DFT results

DFT-PBEsol gives TiO<sub>2</sub> in the rutile structure with Ga on 1 of the Ti sites and Cl on 1 of the O sites in 8 formula units (lowest-energy config. found, stress = 0, SG Cm, ideal rutile axes, a ≤ b) (remark: the same calculation in r2SCAN+rVV10 missed its lab check; the cell is polar, so this may be a frozen ferroelectric's response; undoped rutile TiO2 comes out much too soft) a soft-mode frequency along a of 46 cm-1, a soft-mode frequency along b of 46 cm-1, a soft-mode frequency along c of 125 cm-1, a soft-mode share of the ionic permittivity along a of 0.47, a soft-mode share of the ionic permittivity along b of 0.47 and a soft-mode share of the ionic permittivity along c of 0.35.